Calculated properties

Crystal & Symmetry & Theory & Remark & ω$_{max}$(Γ) [cm⁻¹] \\
\hline
PtCoAl & P-62m & DFT-PBEsol & without LO-TO splitting & 465 \\